DFT results

- La2PdThO6 (P4/mmm): HSE06 calculated smallest direct gap 1.29 eV